DFT results

Al3 As2 P1 (space group P3m1, #156), +1% equibiaxial strain in (101̄0) / DFT (PBEsol) / computed band gap: 1.16 eV